Calculated properties

amorphous In-Zn oxide (In:Zn = 1:2), Zn atom (bonded to 4 O; 3.99 Å from the defect) at interstitial H (charge -1; as H on metal; nearest metals Zn at 1.7 Å, Zn at 2.0 Å, In at 2.0 Å, In at 2.8 Å and Zn at 3.3 Å)
functional: r2SCAN
remark: not checked against measurements; a learned potential made the glass; it may ionize in a larger cell; usually not the lowest form at this charge; without the cell's charged background, about 0.2 eV higher per unit of positive charge; with the core hole its sign may differ
initial-state Zn 1s binding-energy shift (relative to its element's mean in the defect-free film): 0.09 eV
initial-state Zn 1s binding-energy shift (relative to the same atom without the defect): -0.15 eV

Ti2AlN [P63/mmc, #194], vacancy-mediated migration of Sb, on Al's site, paired with a vacancy of Al
functional: optB86b-vdW on r²SCAN geometries
remark: the same calculation in r2SCAN missed its lab check
activation energy of diffusion at a fixed vacancy concentration: 0.37 eV

bare Ru(10-10), recoil ejection of Ru from the surface, kick 25° from the outward normal at a random open azimuth to the Ru atom, which has 8 Ru-Ru bonds to the surface and is outermost, 0.92 nm² cell at 0 K, one trajectory after a recoil of 11.24 eV
functional: r²SCAN molecular dynamics
gain in potential energy (at 12.9 fs): 1.01 eV
gain in potential energy (at 25.44 fs): 2.22 eV
gain in potential energy (at 41.23 fs): 3.55 eV
gain in potential energy (at 56.03 fs): 4.67 eV
gain in potential energy (at 75 fs): 5.76 eV
gain in potential energy (at 98.89 fs): 6.70 eV

HfZrO4 [Pc], Rh on Hf's site, net spin 0 μB at charge -1 and 1 μB at charge -2
functional: DD-r²SCAN
remark: a lower electronic state was found; the host also self-traps holes; such values missed their lab check
vertical emission energy if radiative (hole capture at charge -2): 2.39 eV
vertical photoionization energy (hole release from charge -1): 5.38 eV

BaF2 [Fm-3m], fluorite-type structure, in shear on (001) along [110], other stresses relaxed
functional: r2SCAN
shear modulus (at small strain): 26.4 GPa

SiO2(101) (α-cristobalite, 4.9 single silanols/nm²), band of the antisymmetric deformation of CH3 bonded to O (4 modes per cell) at the reacting site after the step O-Hf(OMe)3* → O-HfH(OMe)2* + H2C=O (earlier: Hf(OMe)4 monomer binds at O-H and loses OMe as MeOH), 1.6 nm² cell
functional: PBEsol
remark: not checked against measurements; another conformer than in r2SCAN+rVV10; the product may have lower forms
infrared intensity (per cell, field normal to the surface): 5.5 km/mol

amorphous mixed oxide of indium, gallium and zinc in the atomic proportions 1:1:4, O atom (bonded to 1 Ga and 2 Zn; 3.12 Å from the defect) at an O vacancy (charge 0; the missing O was bonded to 4 Zn; nearest metals Zn at 1.6 Å, Zn at 1.7 Å, Zn at 1.8 Å, Zn at 1.8 Å and Ga at 3.5 Å)
functional: r2SCAN
remark: such values missed their lab check; a learned potential made the glass
quadrupole coupling C_Q of ¹⁷O: 3.04 MHz
field-gradient asymmetry η: 0.86

lone N atom on freestanding monolayer h-BN hosting a 21.8° tilt boundary of 5–7 rings with homonuclear B–B bonds, the relaxed defect's two sides differ, and one is called the upper
functional: r²SCAN+rVV10
remark: r2SCAN+rVV10 missed the one such barrier measured; bonds of the sheet break open; changing places with one of the sheet's atoms may be far easier
energy relative to the free atom (at the transition state for passing through): -1.54 eV
energy relative to ½ N2 (at the transition state for passing through): 3.24 eV
energy relative to an adatom on the pristine sheet (at the transition state for passing through): -1.36 eV